At the DFT-PBEsol level, BaCa8AsP5 [P1] shows a mean distance from P to its 7 nearest neighbours of 3.002 Å.